r2SCAN+rVV10 gives Sr5Bi2Te2 [R3] a density ρ of 5.50 g/cm^3, a signed distance to the hull of all other phases (positive above) of 84 meV/atom and a cohesive energy of 3.67 eV per atom. DFT-r2SCAN gives Cu6CsO8 [C2/m] a density ρ of 3.67 g/cm^3, a signed distance to the hull of all other phases (positive above) of 137 meV/atom and a cohesive energy of 3.80 eV per atom. DFT-r2SCAN gives Ir2MgP2 [I4/mmm] a density ρ of 10.45 g/cm^3, a cohesive energy of 5.06 eV per atom and a density of states at the Fermi level of 0.364 per eV per atom. DFT-r2SCAN gives SnAlInCdN4 [I-4] a density ρ of 6.35 g/cm^3 and a cohesive energy of 4.04 eV per atom.